Compound & Space group & Method & Remark & Top optical phonon [cm⁻¹] \\
\hline
Cd$_{3}$Pb$_{2}$S$_{4}$Se & Imm2, #44 & PET-OMat-S (machine-learned potential) & without LO-TO splitting & 253 \\